Simulation summary

At the r²SCAN+rVV10 level, Sr$_{5}$PbP$_{2}$ (I4/mcm) shows an energy of formation of -1.07 eV per atom. At the r2SCAN level, Hf3CuSi3 (C2/m) shows an energy of formation of -0.76 eV per atom. According to r²SCAN+rVV10, Rb3Sc3TiS8 (R-3m) has an energy of formation of -1.93 eV per atom. At the r2SCAN level, SrMgSi (P63/mmc) shows an energy of formation of -0.40 eV per atom. According to r2SCAN, Ho$_{2}$Sc$_{2}$BCl$_{5}$ (C2/m) has an energy of formation of -1.93 eV per atom. According to r2SCAN, La$_{2}$ZnSn (P4/mmm) has an energy of formation of -0.59 eV per atom. According to r2SCAN, CsPtIO$_{6}$ (P312) has an energy of formation of -0.78 eV per atom. According to r2SCAN, Y$_{2}$IrAu (P4/mmm) has an energy of formation of -0.90 eV per atom. At the r²SCAN+rVV10 level, RaHCl$_{3}$ (P2$_{1}$/c) shows an energy of formation of -1.99 eV per atom. According to r2SCAN, CrCoRu$_{2}$ (P4/mmm) has an energy of formation of 0.13 eV per atom. According to r2SCAN, Ti$_{3}$RhC$_{2}$ (P6$_{3}$/mmc) has an energy of formation of -0.90 eV per atom. According to r2SCAN, HfZr5C4 (C2/m) has an energy of formation of -0.83 eV per atom. At the r2SCAN level, Ta$_{6}$VMo$_{5}$ (Immm) shows an energy of formation of -0.18 eV per atom. According to r2SCAN, Ni$_{5}$Pt$_{4}$ (I4/mmm) has an energy of formation of -0.07 eV per atom. According to r²SCAN+rVV10, C$_{12}$H$_{12}$N$_{2}$O$_{8}$U (P-1) has an energy of formation of -0.71 eV per atom. At the r2SCAN level, Au$_{5}$Al (C2/m) shows an energy of formation of -0.14 eV per atom.